DFT results

Formula & Space group & Case & Theory & Remark & Result \\
\hline
trigonal SrHfB₂C₂ & P3̄m1 & neutral Hf vacancy defect, 24-site supercell, all Δμ = 0 relative to the elemental phases & r²SCAN & - & formation energy 1.39 eV \\
MnFeAl$_{4}$ & P4/mmm & - & r²SCAN & doubtful: it includes the strain energy of another functional's geometry & formation energy -0.22 eV/atom \\
AuNi$_{5}$Te$_{8}$ & I$\bar{4}$m2 & - & r²SCAN & - & lattice constant a 7.678 Å; lattice constant c 10.86 Å \\
Mg$_{3}$Pd$_{3}$Ga$_{2}$ & Cmcm & (001) surface plane, thickness t = 13.1 Å & HSE12s & - & work function 4.32 eV \\
Cu$_{3}$Sn & P6$_{3}$/mmc & - & HSE06 & - & density of states within about 0.4 eV of the Fermi level 0.211 states/eV per atom \\
BeHg6Te7 & R3 & Cd substituting for Hg (site 1 of 2), 1 in 12 & GW (G₀W₀@HSE06) & - & calculated widest gap near the Fermi level 0.502 eV; calculated gap between filled and empty levels 0.502 eV \\
TaRh2Al & I4/mmm & - & r²SCAN & - & formation energy -0.82 eV/atom \\
Sc$_{2}$AlN & P6$_{3}$/mmc & In substituting for Al, 1 of 8 replaced & r²SCAN+SOC & - & density of states within about 0.4 eV of the Fermi level 0.504 states/eV per atom \\
caesium nickel bromide & P6$_{3}$/mmc & (11$\bar{2}$0) surface plane, thickness t = 14.8 Å & optPBE-vdW & - & magnetic moment 0.40 μB/atom \\
InScO$_{3}$ & P6$_{3}$/mmc & (11$\bar{2}$0) surface plane, thickness t = 3.4 Å & GGA-PBEsol & - & mean distance to the nearest neighbour 2.003 Å; distance between the film's outermost nuclei 2.086 Å; shortest distance between two atoms 1.894 Å \\
Rb2PdN2O4Cl2 & Cmce & - & HSE06 & - & calculated widest gap near the Fermi level 3.031 eV; calculated gap between filled and empty levels 3.031 eV \\
Mg$_{3}$La & P6$_{3}$/mmc & (0001) surface plane, thickness t = 7.9 Å & GGA-PBEsol & - & surface energy 0.81 J/m2 \\
blue gold (AuIn$_{2}$) & - & Mg substituting for Au, 1 of 8 replaced & HSE06 & doubtful & substitution energy 1.24 eV \\
K$_{2}$TlInO$_{4}$ & P2/m & Ga substituting for In, 1 of 4 replaced & GGA-PBEsol & - & substitution energy -0.11 eV \\
Pd7Au2 & C2/m & - & r²SCAN & - & volume 15.5 Å³/atom \\
BeZn$_{2}$CdSeTe$_{3}$ & Cm & - & r²SCAN+rVV10 & doubtful: it includes the strain energy of another functional's geometry & formation energy -0.52 eV/atom \\